Simulation summary

La2LuScO6 (space group P-6m2) by hybrid DFT (HSE06) → a-axis lattice constant 3.781 Å, unit-cell parameter c 12.58 Å, crystal density 6.329 g/cm³, average distance from each atom to its closest neighbor 2.175 Å, minimum interatomic distance 2.013 Å
HfTiS2Se2 (space group P2/m) by r2SCAN+D3(BJ) → a-axis lattice constant 5.973 Å, lattice parameter b 3.580 Å, unit-cell parameter c 6.195 Å, crystal density 5.622 g/cm³, average distance from each atom to its closest neighbor 2.501 Å, lattice angle β of the conventional cell 90.79 °
GeC (space group P3m1), phosphorus substitutional on carbon (site 4 of 5), 1-in-15 replacement by DFT (r2SCAN) → a-axis lattice constant 3.271 Å, unit-cell parameter c 13.38 Å, mean dopant–neighbour distance over the 4 closest atoms 2.256 Å, relative variation of the volume per atom 3.870 %
Mg3RhCu2 (space group P-3m1) by DFT (r2SCAN) → a-axis lattice constant 4.387 Å, unit-cell parameter c 5.397 Å
Ti2CGe (space group R-3m) by DFT (r2SCAN) → a-axis lattice constant 3.092 Å, unit-cell parameter c 19.46 Å
HfNb2C3 (space group P-3m1), molybdenum substitutional on niobium, 1-in-8 replacement by DFT (r2SCAN) → a-axis lattice constant 3.204 Å, unit-cell parameter c 7.803 Å, mean dopant–neighbour distance over the 6 closest atoms 2.252 Å, relative variation of the volume per atom -0.634 %
CdHg2ZnS4 (space group I-42m), gallium substitutional on zinc, 1-in-4 replacement by DFT (r2SCAN) → a-axis lattice constant 5.804 Å, unit-cell parameter c 11.57 Å, mean dopant–neighbour distance over the 4 closest atoms 2.315 Å, relative variation of the volume per atom 1.242 %
NaAlSe2 (space group I-42d), chlorine substitutional on selenium, 1-in-16 replacement by hybrid DFT (HSE06) → a-axis lattice constant 6.522 Å, unit-cell parameter c 10.08 Å, mean dopant–neighbour distance over the 2 closest atoms 2.512 Å, relative variation of the volume per atom 1.335 %
Ba5Ca (space group P-62m) by DFT (r2SCAN) → a-axis lattice constant 7.653 Å, unit-cell parameter c 7.257 Å, crystal density 3.278 g/cm³, average distance from each atom to its closest neighbor 4.368 Å, minimum interatomic distance 4.323 Å
HfMn4Al (space group F-43m), Fe substituting for Mn, 1 in 16 by DFT (r2SCAN) (remark: doubtful) → a-axis lattice constant 6.994 Å, mean dopant–neighbour distance over the 6 closest atoms 2.439 Å, relative variation of the volume per atom 9.561 %
ceria (CeO2) (space group Fm-3m) by DFT (r2SCAN) → a-axis lattice constant 5.435 Å, crystal density 7.120 g/cm³, average distance from each atom to its closest neighbor 2.353 Å, mean interatomic distance between oxygen and its 4 nearest neighbouring atoms 2.353 Å [experiment: a = 5.41 Å (fluorite, X-ray diffraction), density 7.3 g/cm³ (given as specific gravity)]
Nb3Au (space group Pm-3n) by DFT (r2SCAN) → a-axis lattice constant 5.213 Å [experiment: a = 5.203 Å (A15, arc-melted, annealed 1 week at 1400 C)]